DFT results

We ran PBEsol ΔSCF on r2SCAN+rVV10 geometries on an S atom (bonded to 2 C, and to Ti of the surface) of intact adsorbed thiophene on TiO2(101) (anatase, clean surface) (adsorbate coverage of 0.86 per nm²) (remark: not checked against measurements) and found that its core-level S 2p3/2 binding-energy shift (relative to S bonded to 2 C in gaseous thiophene) is -0.44 eV.